With RPBE on r²SCAN geometries, we obtain for Ge impurity in rhodium aluminide in Pm3̄m (Δμi ≤ 0 and vacancy E_f ≥ 0 as the only bounds on the rich limits, no limits from other compounds) (remark: the same calculation in r2SCAN missed its lab check; this route is in doubt) an equilibrium activation energy for diffusion by the Rh vacancy mechanism, relative to its most stable site (Rh-rich limit) of 7.95 eV, an activation energy for Al-vacancy-mediated diffusion at equilibrium under Rh-rich conditions, referenced to the most stable site of 1.68 eV, an activation energy for Rh-vacancy-mediated diffusion at equilibrium under Al-rich conditions, referenced to the most stable site of 3.19 eV and an equilibrium activation energy for diffusion by the Al vacancy mechanism, relative to its most stable site (Al-rich limit) of 3.26 eV.